Simulation summary

Ga7NAs6 in R3, no. 146; AK13; electron effective mass: 0.08 m_e